Computed values

## BaSrAu<sub>2</sub>O<sub>8</sub> in No. 1
r²SCAN results
electron effective mass m*: 1.22 m₀

## Cd<sub>4</sub>SnSiO<sub>8</sub> in No. 10, under 6 GPa
optB88-vdW results
electron effective mass m*: 0.16 m₀

## gallium niobate in No. 65
PBEsol results
electron effective mass m*: 0.60 m₀

## C<sub>50</sub>H<sub>48</sub>N<sub>6</sub>S<sub>2</sub> in No. 2
HSE06+D3(BJ) results
remark: doubtful
electron effective mass m*: 1.99 m₀